Calculated properties

* Tl-doped Ge (Fd-3m, 3.12 at.% substitutional Tl, 1.4×10²¹ cm⁻³), periodic doping, neutral charge state, lattice vectors held at pristine r2SCAN values, -43m symmetry at the dopant: DFT-r2SCAN (remark: not checked against measurements) average Tl nearest-neighbor distance 2.587 Å, displacement Δr of Tl relative to the host lattice site 0.00 Å, mean bond distance between the atom to be replaced and its first neighbours in the perfect host crystal 2.458 Å